Computed values

When AlIn4As2Sb3 (Cm, monoclinic) is calculated with PET-MAD-S 1.6+D3(BJ) (machine-learned potential), the formation energy is -0.3 eV per atom.